Calculations on the reaction SiH2(g) → SiH2* (addition to dangling bonds; the Si atom bridges the two sites) at two neighbouring rebonded atoms at a step's foot (bare Si and bare Si) on otherwise hydrogen-covered silicon (001)-(2×1) surface with SB steps in the rebonded configuration (4.73 nm² cell) with ωB97M-V//r2SCAN+rVV10 (remark: not checked against measurements; a structure isn't fully relaxed) yield an energy change on going from the separated reactants to the product of -4.00 eV. Calculations on the reaction Hf(NMe2)4 → C8H23HfN4* + H* (by C-H scission; Hf(NMe2)4 = tetrakis(dimethylamido)hafnium) at a full inhibitor layer of 3-hexyne (bound by hexyne → C6H9* + ½ H2; 2.7 per nm²), less one molecule per cell, on clean copper (111) surface (1.48 nm² cell) with r2SCAN+rVV10 (remark: not checked against measurements; the inhibitors move aside, over an unknown barrier) yield an E(adsorbed products) − E(separated reactants) of -0.27 eV. Calculations on the reaction Ru(tmm)(CO)3 → Ru(tmm)(CO)2* + CO (Ru(tmm)(CO)3 = tricarbonyl(trimethylenemethane)ruthenium) at a full inhibitor layer of acetylacetone (enol) (bound by Hacac + OH* → C5H7O2* + H2O; 2.8 per nm²), less one molecule per cell, on model native oxide of Cu: Cu2O(100), bridging OH coverage 5.6 per nm² (1.43 nm² cell) with rev-vdW-DF2//r2SCAN+rVV10 (remark: not checked against measurements) yield an E(adsorbed products) − E(separated reactants) of 0.94 eV and an energy of the separated products relative to the separated reactants of 1.03 eV. Calculations on HfO2:(Gd,Nb) in the polar Pca2₁ phase, on 6.25% and 6.25% of cation sites respectively (stress-free, one quasi-random Hf28Gd2Nb2O64 cell) with PBEsol (remark: not checked against measurements) yield a unit-cell parameter a of 5.241 Å, a unit-cell parameter b of 5.036 Å and a c-axis lattice parameter of 5.058 Å. Calculations on a Zn atom (bonded to 4 O; 3.57 Å from the defect) at an O vacancy holding one H (charge +1; as H on metal; the missing O was bonded to 1 In and 2 Zn; nearest metals Zn at 1.5 Å, Zn at 1.6 Å, In at 2.5 Å, Ga at 2.9 Å and Zn at 3.4 Å) in low-density a-InGaZnO4 (ρ = 5.53 g/cm³) with r2SCAN (remark: not checked against measurements; a learned potential made the glass; without the cell's charged background, about 0.2 eV higher per unit of positive charge; with the core hole its sign may differ) yield an initial-state contribution to the Zn 1s binding energy shift from the average over Zn atoms in the defect-free film of -0.49 eV and a Zn 1s binding energy shift without final-state effects, relative to the same atom in the absence of the defect of -0.17 eV. Calculations on V3B4 (space group No. 71) ((110) top surface, current in that plane and perpendicular to [1-10], single crystal with fully diffuse surfaces) with r2SCAN + a Boltzmann size-effect model (remark: not checked against measurements; its bulk resistivity comes from a calculation that missed its lab check) yield an electrical resistivity as a 5 nm thin film at 295 K of 18.7 μΩ·cm, an electrical resistivity as a 10 nm thin film at 295 K of 14.8 μΩ·cm and an electrical resistivity as a 20 nm thin film at 295 K of 12.7 μΩ·cm. Calculations on I on Si's site in FeSi-type RuSi (space group P213) with HSE06 (remark: a further charge may be stable; this method missed its lab check) yield a minimum stable charge q_min of 0.00 e. Calculations on the etch reaction NiCl2(s) + CH3SH(g) → NiCl(SCH3)(g) + HCl(g) of bulk NiCl2 (space group R-3m) with r2SCAN+rVV10 yield a ΔE_rxn per atom removed (overall reaction) of 2.92 eV. With PBEsol, we obtain for polar orthorhombic (Pca21) HfO2 with Te on 6.25% of the cation sites (stress-free, one quasi-random Hf30Te2O64 cell, single domain, axis 1 the long one and 3 along the polarization as counted from fluorite) (remark: not checked against measurements) a piezoelectric coefficient d33 of -1.2 pm/V, a piezoelectric coefficient d31 of -3.3 pm/V, a piezoelectric coefficient d32 of -1.7 pm/V, a piezoelectric coefficient d15 of -3.0 pm/V, a piezoelectric coefficient d24 of 6.8 pm/V and a piezoelectric strain coefficient d33,f of a laterally clamped film, along c of -2.84 pm/V. Calculations on gaseous Zr(OtBu)⁺ (triplet, cation of: (tert-butoxo)zirconium) with B2GP-PLYP-D3(BJ)//ωB97X-D3(BJ) (remark: the singlet is spin-contaminated, so the true gap is probably about twice this) yield a S–T gap E_singlet − E_triplet (without ZPVE) of 0.21 eV. Calculations on the gas-phase dissociative electron attachment e⁻ + MgMe(NH2) → Mg(NH2)⁻ + CH3 with ωB97M-V//ωB97X-D3(BJ) (remark: not checked against measurements) yield a 0 K thermochemical threshold energy of 1.78 eV. With ωB97M-V//ωB97X-D3(BJ), we obtain for the gas-phase dissociation Hf(CH2Ph)Cl3 → Hf(CH2Ph)Cl2 + Cl (remark: not checked against measurements) a BDE at 0 K of 5.13 eV. Calculations on Sr2Pt2In (space group No. 15) (r2SCAN structure, axes b < c < a) with PBEsol + Boltzmann transport with a constant mean free path (remark: not checked against measurements) yield a three-axis average of the transverse orbital MR at a field-mean free path product of 100 T nm of 2.9 %, a three-axis average of the transverse orbital MR at a field-mean free path product of 1000 T nm of 63 %, a longitudinal orbital magnetoresistance Δρ/ρ at Bℓ = 100 T nm, averaged over three axes of 1.4 % and a longitudinal orbital magnetoresistance Δρ/ρ at Bℓ = 1000 T nm, averaged over three axes of 31 %. Calculations on P on Al's site in α-Al2O3 (space group R-3c) with HSE06 (remark: a further charge may be stable) yield a most positive stable charge of 2 e and a minimum stable charge q_min of -4 e. Calculations on Mo_5 on NH-terminated TiN(111), NH filling every site of the next N layer (lowest flat-lying form) with r2SCAN+rVV10 (remark: an idealized termination) yield a min. d(Mo–Mo), intracluster of 2.08 Å, a shortest distance to a surface N atom of 2.02 Å, a cluster charge by Bader (QTAIM) partitioning of 2.50 e, a Hirshfeld-partitioned net spin moment on the supported cluster of 0.1 μ_B and a metal–support adhesion energy of the whole cluster, with the free cluster held in its adsorbed shape (positive if bound) of 5.02 eV. With r2SCAN+rVV10, we obtain for the etch step (*N)2SiF2 + HCl(g) → (*N)SiClF2 + *NH (HCl breaking the Si-N back bond; once the site has reacted with 1 HF) on amorphous Si3N4 with 4.3 × 10¹⁴ F/cm² and 4.3 × 10¹⁴ NH/cm² (at the Si that starts bonded to F at 1.58, F at 1.58, N at 1.72 and N at 1.74 Å, whose 1.72 Å bond breaks, 1.16 nm² cell) (remark: its edge-sharing tetrahedra may be unusually reactive; one patch of a glass that a learned potential made; one site of one small amorphous model; the surface is metastable, as it has a lower form) a newly formed Si–Cl bond distance in the product state of 2.04 Å and a newly formed N–H bond distance in the product state of 1.01 Å. Calculations on the gas-phase ion-pair formation e⁻ + SiH2(SMe) → SiH2⁺ + SMe⁻ + e⁻ with ωB97M-V//ωB97X-D3(BJ) (remark: not checked against measurements) yield a 0 K thermochemical threshold energy of 9.85 eV. With r2SCAN, we obtain for interstitial O in a stack of amorphous SiO2 sandwiched between W(110) electrodes, with an excess of 1.8 O per nm² (1.2 Å from the electrode's outer plane at interface 1, 8.8×10¹³ per cm²) (remark: one site in one model; not checked against measurements) an E_f at the electrode's EF (O2 molecule reference) of -4.24 eV. Calculations on BaPd2As2 (space group No. 139) (r2SCAN structure) with r2SCAN + Boltzmann transport with a constant mean free path (remark: this method missed its lab check; a component's sign depends on the scattering that is assumed; the bands' parts of the mean Hall coefficient nearly cancel, so unequal scattering could change even its sign; so anisotropic that a polycrystal's value can lie far from the mean) yield an ordinary low-field Hall coefficient RH for B ∥ a at 295 K (negative for electrons) of -0.827 ×10⁻¹⁰ m³/C, a RH (ordinary, B → 0, B ∥ c, T = 295 K, negative if electron-like) of 1.73 ×10⁻¹⁰ m³/C and a direction-averaged ordinary low-field Hall coefficient RH at 295 K (negative for electrons) of 0.026 ×10⁻¹⁰ m³/C. Calculations on wurtzite Al0.67Sc0.33N containing 16.7 at.% boron relative to total cations ((0001) film at 0% biaxial strain, one quasi-random Al24Sc16B8N48 cell) with r2SCAN+rVV10 (remark: this method missed its lab check) yield an ε∞ (E ⊥ c) of 5.30 and an electronic dielectric constant along [0001] of 5.40. With HSE06-D3(BJ)//r2SCAN+rVV10, we obtain for the reaction O-Ru(EtCp)* + O3 → O-Ru(EtCpO3)* (oxidant's insertion; following O-H* + Ru(EtCp)(dmpd) → O-Ru(EtCp)* + Hdmpd; the grafted Ru is bonded to one O and one OH of the surface; dmpd = 2,4-dimethylpentadienyl) on α-cristobalite SiO2(101) surface with a single-silanol density of 4.9 nm⁻² (1.63 nm² cell) (remark: not checked against measurements; its electronic state is in doubt; the surface has already gained unpaired spins) an adsorption energy of the reactant before it reacts (negative values mean binding) of -1.03 eV. With RPBE on rescaled rev-vdW-DF2 geometries, we obtain for the Si-terminated PtSi(011) slab with Hf substituted at one Si site 1.9 Å below the surface (axes b < a < c) (remark: the same calculation in rev-vdW-DF2 missed its lab check on pure metals) a Hf_Si defect formation energy with chemical potentials from solid Hf and solid Si of 0.24 eV and a segregation energy relative to the equivalent site 5.1 Å below the surface (negative if this site is favored) of 0.07 eV. Calculations on CO on the bare p(2×2)-reconstructed Ge(100) surface with buckled dimers (coverage 0.78 per nm², intact) with RPA+rSE@PBEsol//r2SCAN+rVV10 (remark: this method missed its lab check; probably bound too strongly, as single excitations are large) yield an adsorption energy (negative if bound) of -0.46 eV. With r2SCAN+rVV10, we obtain for tetragonal (P42/nmc) ZrO2 doped with Si on 6.25% of the cation sites, plus uncompensated vacancies on 3.12% of the O sites (stress-free, one quasi-random Zr30Si2O62 cell) (remark: this method missed its lab check) a mean static dielectric constant at fixed strain of 39.2, a minimum principal value of the static relative permittivity tensor at fixed strain of 24.1, an intermediate principal static dielectric constant (strain-clamped) of 42.6 and a largest principal low-frequency dielectric constant, clamped (fixed strain) of 50.8. Calculations on the reaction CH2OH* → CH2* + OH* on Co/Si-terminated CoSi(100) with harmonic transition-state theory on rev-vdW-DF2 (remark: this method missed its lab check on barriers) yield a 200 °C forward rate constant, log10(k/s⁻¹) of 12.2, a 300 °C forward rate constant, log10(k/s⁻¹) of 12.4, a 400 °C forward rate constant, log10(k/s⁻¹) of 12.6 and a 300 °C reverse rate constant per site at unit coverages, log10(k/s⁻¹) of 3.2. Calculations on Sn on Ru's site in Ru (space group P63/mmc) with LAK + defect scattering theory yield a Δρ0,avg/c in the dilute limit of 8.00 μΩ cm per at.%. With PBEsol, we obtain for iridium cluster (n = 4) on a monolayer WSe2 support (unreacted with the surface) (remark: the same calculation in r2SCAN+rVV10 missed its lab check) an energy of the heaped or upright form less the flat-lying form of -0.89 eV. With r2SCAN+rVV10, we obtain for the reaction MoO2Cl2 → MoO2Cl* + Cl* at a full inhibitor layer of methanesulfonic acid (bound by MeSO3H → CH3SO3* + ½ H2; 5.9 per nm²), less one molecule per cell, on bare Mo(110) (1.54 nm² cell) (remark: not checked against measurements; its electronic state is in doubt; the inhibitors move aside, over an unknown barrier; the reference layer relaxed to a lower form) a ΔETS (vs. separated reactants) of -0.79 eV and an activation energy Ea referenced to the adsorbed state of 0.55 eV. Calculations on a free pair of neutral boron and zirconium atoms (lowest electronic state found, head-on collision, by centre-of-mass energy) with scalar-relativistic MP2 (remark: not checked against measurements) yield an apsis of the collision at 1 eV of 1.460 Å, an apsis of the collision at 3 eV of 1.384 Å, an apsis of the collision at 10 eV of 1.228 Å, an apsis of the collision at 30 eV of 1.033 Å, an apsis of the collision at 100 eV of 0.797 Å and an apsis of the collision at 300 eV of 0.577 Å. Calculations on the reaction CH3CH2CH2* → CH3CHCH2* + H* on Ir(111) with harmonic transition-state theory on rev-vdW-DF2 (remark: this method missed its lab check on barriers) yield a 200 °C forward rate constant, log10(k/s⁻¹) of 9.7, a 300 °C forward rate constant, log10(k/s⁻¹) of 10.3, a 400 °C forward rate constant, log10(k/s⁻¹) of 10.7 and a 300 °C reverse rate constant per site at unit coverages, log10(k/s⁻¹) of 6.7. With PBE0-D3(BJ)//ωB97X-D3(BJ), we obtain for the product complex of the gas-phase protolysis Ni(CH2CHCH2)2 + CH3OH → Ni(CH2CHCH2)(CH3O) + CH3CHCH2 (singlet) (remark: not checked against measurements) a H − H(separated reactants) at 298 K of -7.5 kJ mol⁻¹. Calculations on Zn on free-standing 1L h-BN with a single-ring hexavacancy (where it lands, in a periodic sheet of 66 atoms) with HSE06+rVV10 on r2SCAN+rVV10 geometries yield a HOMO energy relative to the vacuum level on the atom's side of -5.09 eV and an E_LUMO − E_vac (atom side) of -3.07 eV.